Calculated properties

- LiC (0 1 0) surface (Immm, no. 71), 12.0 Å thick layer: PBE ionization energy 6.21 eV
- layered hexagonal AlN (0001) surface, 12.6 Å thick layer: PBEsol ionization energy 5.33 eV; vs measured: AlN (P63mc): ionisation energy = 9.5 eV (air-exposed epitaxial film, unchanged after sputter and anneal, synchrotron ARUPS)
- beta-MnO2 (0 0 1) surface, 5.7 Å thick layer: PW91 (remark: not the ground state) ionization energy 5.72 eV
- In3AlGa2P3As3 (P31m), (10-10) surface, 18.5 Å film: PBE+D3(BJ) ionization energy 4.64 eV
- BiSbTe3 (P21/m), sheet, 1 layer: r2SCAN+D3(BJ) ionization energy 5.31 eV
- TiAsI (P3m1, no. 156), freestanding sheet, 1 monolayer: r²SCAN (remark: doubtful) ionization energy 5.95 eV
- cubic AlAs (1 1 0) surface, 12.2 Å thick layer: PBE ionization energy 5.32 eV; vs measured: AlAs (F-43m): ionisation energy = 6 eV
- cubic AlSb (1 1 0) surface, 8.8 Å thick layer: SCAN ionization energy 5.09 eV; vs measured: ionisation energy = 5.22 eV (single crystal, (110) face, 2e+17 carriers per cm³, 300 K, p-type, photoemission threshold)
- BaS2 (Cmmm), (100) surface, 4.3 Å film: PBE ionization energy 3.98 eV
- BiSb3S3Te3, substitutional Se on the Te site (site 1 of 3) in a sheet, 1 of 6 replaced: revPBE+D3(BJ) (remark: doubtful) ionization energy 4.86 eV
- P2Se3 (P21/c, no. 14), freestanding sheet, N = 3 layers: PBE+D4 ionization energy 5.24 eV
- Li2NbBiO6 (R-3), (11-20) surface, 5.3 Å film: PBE ionization energy 6.75 eV
- SnSiC2 (11-20) surface (P63mc, no. 186), 8.4 Å thick layer: r²SCAN ionization energy 4.84 eV
- B2NP (11-20) surface (R3m, no. 160), 5.8 Å thick layer: r²SCAN ionization energy 5.55 eV
- ZrPtS2Se2 (Pm, no. 6), freestanding sheet, N = 4 layers: LDA (remark: doubtful) ionization energy 5.38 eV
- MgZnO2 (0 0 1) surface (I41/amd, no. 141), 8.5 Å thick layer: LDA ionization energy 4.87 eV